DFT results

According to HSE06, substitutional Ge adjacent to substitutional S in Si-I (charge +1, spin 1/2, about C3v symmetry, nucleus: Si with 4 Si at 2.35 to 2.36 Å, 3.87 Å from the atom with the most spin, mean of 6 alike) has a net unpaired spin inside the atomic Voronoi polyhedron of 0.006 electrons, a local s-channel spin population (PAW-sphere projection) of 0.001 electrons and a p-orbital spin population in the atom's PAW sphere of 0.001 electrons.
According to PBEsol on HSE06 geometries, La on the Hf site adjacent to Ta on the Hf site in monoclinic HfO₂ (charge +1, spin 1/2, about C1 symmetry, nucleus: Hf with 7 O at 2.02 to 2.23 Å, 3.12 Å from the atom with the most spin) has a net unpaired spin inside the atomic Voronoi polyhedron of -0.003 electrons.
According to r²SCAN on HSE06 geometries, vanadium on the Si site in 4H-SiC (P6₃mc, hexagonal) (4H polytype, charge 0, spin 1/2, on the quasi-cubic site of Si, about Cs symmetry, nucleus: C with 3 Si at 1.87 to 1.88 Å and 1 V at 1.99 Å, 1.99 Å from the atom with the most spin) has a net unpaired spin inside the atomic Voronoi polyhedron of -0.007 electrons.
According to PBEsol on HSE06 geometries, La on the Zr site adjacent to Ti on the Zr site in m-ZrO₂ (charge 0, spin 1/2, about C1 symmetry, nucleus: La with 7 O at 2.24 to 2.50 Å, part of the defect, 4.49 Å from the atom with the most spin) (remark: a lower, rearranged state exists) has a net unpaired spin inside the atomic Voronoi polyhedron of 0.012 electrons.
According to r²SCAN on HSE06 geometries, Al on the Sn site adjacent to Ga on the Sn site in rutile SnO₂ (charge -1, spin 1/2, about Cs symmetry, nucleus: Sn with 6 O at 2.06 to 2.09 Å, 4.75 Å from the atom with the most spin) has a net unpaired spin inside the atomic Voronoi polyhedron of -0.001 electrons.
At the HSE06 level, Y on the Zr site in HfZrO₄ (Pc, monoclinic) (polar orthorhombic phase, Hf and Zr in alternate (001) planes, charge +1, spin 1, about C1 symmetry, nucleus: Y with 8 O at 2.14 to 3.04 Å, part of the defect, 2.38 Å from the atom with the most spin) (remark: a lower, rearranged state exists) shows a net unpaired spin inside the atomic Voronoi polyhedron of -0.005 electrons, a local s-channel spin population (PAW-sphere projection) of -0.001 electrons, a p-orbital spin population in the atom's PAW sphere of -0.002 electrons, a d-orbital spin population in the atom's PAW sphere of -0.008 electrons and a f-orbital spin population in the atom's PAW sphere of 0.001 electrons.
At the HSE06 level, F on the O site adjacent to Hf on the Y site in cubic Y₂O₃ (Ia3̄, cubic) (charge -1, spin 1/2, on the Y site with 6 O at a mean 2.28 Å, about C1 symmetry, nucleus: Y with 6 O at 2.23 to 2.36 Å, 3.76 Å from the atom with the most spin) shows a net unpaired spin inside the atomic Voronoi polyhedron of 0.117 electrons, a local s-channel spin population (PAW-sphere projection) of 0.004 electrons, a p-orbital spin population in the atom's PAW sphere of 0.018 electrons, a d-orbital spin population in the atom's PAW sphere of 0.054 electrons and a f-orbital spin population in the atom's PAW sphere of 0.004 electrons.
According to r²SCAN on HSE06 geometries, substitutional Sn adjacent to a lattice vacancy in cubic diamond (C) (charge -1, spin 1/2, about C2h symmetry, nucleus: C with 4 C at 1.52 to 1.56 Å, 1.52 Å from the atom with the most spin, mean of 4 alike) has a net unpaired spin inside the atomic Voronoi polyhedron of 0.004 electrons.
According to HSE06, N on the O site adjacent to antisite Si on the Hf sublattice in zircon-type HfSiO₄ (charge 0, spin 1/2, about Cs symmetry, nucleus: Hf with 7 O at 2.11 to 2.25 Å and 1 N at 2.41 Å, 2.41 Å from the atom with the most spin) has a net unpaired spin inside the atomic Voronoi polyhedron of -0.010 electrons, a p-orbital spin population in the atom's PAW sphere of -0.001 electrons and a d-orbital spin population in the atom's PAW sphere of -0.010 electrons.
According to HSE06, N on the P site adjacent to the Ga vacancy in zinc-blende GaP (charge -2, spin 1/2, about C1 symmetry, nucleus: Ga with 4 P at 2.37 to 2.41 Å, 5.58 Å from the atom with the most spin) has a net unpaired spin inside the atomic Voronoi polyhedron of 0.028 electrons, a local s-channel spin population (PAW-sphere projection) of 0.003 electrons, a p-orbital spin population in the atom's PAW sphere of 0.017 electrons and a d-orbital spin population in the atom's PAW sphere of 0.006 electrons.
At the r²SCAN on HSE06 geometries level, Y on La's site next to a vacancy of O in hexagonal La2O3 (P-3m1) (charge -1, spin 1/2, on the O site with 6 La at a mean 2.73 Å, about C1 symmetry, nucleus: La with 7 O at 2.31 to 2.76 Å, 6.74 Å from the atom with the most spin) (remark: this charge is never the stable one; the defect's images may have set the spin's place) shows a net unpaired spin inside the atomic Voronoi polyhedron of 0.008 electrons.
According to PBEsol on HSE06 geometries, Zr on the Si site adjacent to K at an interstitial site in α-quartz SiO₂ (P3₂21, trigonal) (charge 0, spin 1/2, about C1 symmetry, nucleus: Si with 4 O at 1.58 to 1.63 Å, 3.23 Å from the atom with the most spin) (remark: this charge is never the stable one) has a net unpaired spin inside the atomic Voronoi polyhedron of 0.005 electrons.
At the r²SCAN on HSE06 geometries level, antisite Ga on the As sublattice adjacent to Te on the As site in ZB GaAs (charge 0, spin 1/2, about Cs symmetry, nucleus: Ga with 3 As at 2.45 to 2.47 Å and 1 Ga at 2.56 Å, 2.56 Å from the atom with the most spin) shows a net unpaired spin inside the atomic Voronoi polyhedron of 0.211 electrons.
According to PBEsol on HSE06 geometries, substitutional Ga adjacent to a lattice vacancy in α-Ge (at the measured lattice, charge 0, spin 1/2, about Cs symmetry, nucleus: Ge with 4 Ge at 2.45 to 2.46 Å, 6.29 Å from the atom with the most spin, mean of 2 alike) (remark: sensitive to the k-mesh) has a net unpaired spin inside the atomic Voronoi polyhedron of 0.016 electrons.
According to HSE06, F on the O site adjacent to Y on the Al site in corundum (Al₂O₃) (charge 0, spin 1/2, about C1 symmetry, nucleus: Y with 6 O at 2.08 to 2.97 Å and 1 F at 2.12 Å, part of the defect and with the most spin) (remark: this charge is never the stable one) has a net unpaired spin inside the atomic Voronoi polyhedron of 0.312 electrons, a local s-channel spin population (PAW-sphere projection) of 0.017 electrons, a p-orbital spin population in the atom's PAW sphere of 0.050 electrons, a d-orbital spin population in the atom's PAW sphere of 0.335 electrons and a f-orbital spin population in the atom's PAW sphere of 0.013 electrons.
According to DD-PBE0 on HSE06 geometries, Cr on the Ti site in rutile TiO₂ (charge -1, spin 3/2, about D2h symmetry, nucleus: Cr with 6 O at 1.98 to 2.00 Å, part of the defect and with the most spin) has a net unpaired spin inside the atomic Voronoi polyhedron of 2.769 electrons.
At the DD-PBE0 on HSE06 geometries level, In on P's site in zinc-blende InP (F-43m) (charge +3, spin 1/2, about Cs symmetry, nucleus: In with 3 P at 2.49 to 2.56 Å and 1 In at 2.87 Å, 2.87 Å from the atom with the most spin, mean of 2 alike) (remark: this charge is never the stable one) shows a net unpaired spin inside the atomic Voronoi polyhedron of 0.138 electrons.
According to HSE06, B on Ga's site next to Cd on Ga's site in wurtzite GaN (P63mc) (charge 0, spin 1/2, about C1 symmetry, nucleus: B with 4 N at 1.61 to 1.67 Å, part of the defect, 1.61 Å from the atom with the most spin) has a net unpaired spin inside the atomic Voronoi polyhedron of -0.012 electrons, a local s-channel spin population (PAW-sphere projection) of -0.004 electrons and a p-orbital spin population in the atom's PAW sphere of -0.012 electrons.
At the HSE06 level, the O vacancy adjacent to the Si vacancy in zircon (ZrSiO₄) (charge -1, spin 1/2, about C1 symmetry, nucleus: Zr with 8 O at 1.92 to 2.38 Å, 4.51 Å from the atom with the most spin) (remark: this charge is never the stable one) shows a net unpaired spin inside the atomic Voronoi polyhedron of 0.002 electrons, a local s-channel spin population (PAW-sphere projection) of 0.001 electrons and a d-orbital spin population in the atom's PAW sphere of 0.001 electrons.
According to DD-PBE0 on HSE06 geometries, Al on the Si site adjacent to B on the Si site in beta-Si₃N₄ (charge -1, spin 1/2, about Cs symmetry, nucleus: Si with 4 N at 1.73 to 1.74 Å, 3.39 Å from the atom with the most spin, mean of 2 alike) has a net unpaired spin inside the atomic Voronoi polyhedron of 0.000 electrons.
At the HSE06 level, Cr on Si's site in zinc-blende SiGe (F-43m) (an ordered alloy, charge -1, spin 3/2, about C3v symmetry, nucleus: Si with 4 Ge at 2.37 to 2.40 Å, 4.07 Å from the atom with the most spin, mean of 3 alike) (remark: may be spin-contaminated) shows a net unpaired spin inside the atomic Voronoi polyhedron of 0.013 electrons, a local s-channel spin population (PAW-sphere projection) of 0.004 electrons, a p-orbital spin population in the atom's PAW sphere of 0.007 electrons and a d-orbital spin population in the atom's PAW sphere of -0.001 electrons.
At the r²SCAN on HSE06 geometries level, Ca on Al's site next to S on N's site in wurtzite AlN (P63mc) (charge +1, spin 1/2, about Cs symmetry, nucleus: Al with 4 N at 1.86 to 1.90 Å, 1.9 Å from the atom with the most spin, mean of 2 alike) shows a net unpaired spin inside the atomic Voronoi polyhedron of -0.006 electrons.
According to r²SCAN on HSE06 geometries, C on N's site next to N on O's site in Si2N2O (Cmc21) (charge -1, spin 1/2, about C1 symmetry, nucleus: Si with 4 N at 1.62 to 1.77 Å, 4.38 Å from the atom with the most spin) has a net unpaired spin inside the atomic Voronoi polyhedron of 0.011 electrons.